| formula | space group | theory | atomic volume [Å3/atom] |
|---|---|---|---|
| FeCoAs2 | Pmn21 | PET-OMAD-S (machine-learned potential) | 12.9 |